Calculated properties

| Crystal | Space group | System | Theory | Mean binding energy of the Li [eV] | Mean voltage for removing all the Li [V] | Swelling with the Li, against the emptied crystal [%] | Energy above rivals with all the Li removed [meV per atom] | Mean voltage of taking out all its Li [V] |
|---|---|---|---|---|---|---|---|---|
| lithium cobalt phosphate (LiCoPO₄) | Pna2₁, orthorhombic | element: Li | r²SCAN+U | 4.66 | 4.66 | -5.2 | 68 | 4.66 |
| MnCoLiO₄ | Imma, orthorhombic | element: Li | r²SCAN+U | 5.10 | 5.10 | 2.5 | 152 | 5.10 |